Computed values

LaAg₂Zn₂ (I4/mmm) by r2SCAN meta-GGA -> elastic constant (C11) 90.1 GPa, elastic constant (C12) 60.5 GPa, elastic constant (C13) 70.6 GPa, elastic constant (C33) 92.4 GPa, elastic constant (C44) 28.2 GPa, elastic constant (C66) 16.7 GPa
Pd₃Cu₂Si (Cmmm) by r2SCAN meta-GGA -> absorption of a small sphere in water (400 to 700 nm) 23 μm²/μm³, absorption of a small sphere in water (700 to 1350 nm) 5.3 μm²/μm³
La₈Co₂Ru (C2/m) by r2SCAN meta-GGA -> electrons per atom (filled shells, Ru 4d) 7.4, band centre from the Fermi level (filled shells, Ru 4d) -2.30 eV
Sr₃CaRhO₆ (R3̄c) by r2SCAN meta-GGA -> gap slope with pressure -9.5 meV/GPa, computed gap slope with log volume 1.06 eV, computed least direct gap slope with log volume 0.91 eV, log moment slope with log volume 0.13, hydrostatic bulk modulus 112 GPa